First-principles data

| Compound | Space group | System | Theory | Remark | Calculated energy gap [eV] |
|---|---|---|---|---|---|
| ordered Sn0.8Ge0.2S0.6Te0.4 | R3m | - | DFT-HSE06 | doubtful: the gap is so narrow that the bands may be crossed or inverted | 0.1 |
| ordered Si0.5Ge0.125Sn0.375 | P2 | +3% uniaxial strain along [010] | vdW-DF | - | 0.0 |
| ZnNiTi2 | P4/mmm | - | DFT-PBEsol | - | 0.0 |
| AuNi | R-3m | - | revPBE | - | 0.0 |